DFT results

monoclinic Ga2 In1 N6 Y3 (C2/m)
functional: TM
mean atomic volume: 12.8 Å3/atom

tetragonal Co2 Ni1 Ru5 (I4/mmm)
functional: SevenNet-0 (machine-learned potential)
mean atomic volume: 12.7 Å3/atom